Calculated properties

compound  space group  system  functional  shortest distance between the two Nb atoms [Å]
Pt6NbAl8  Cm  close pair  DFT (r2SCAN)  2.779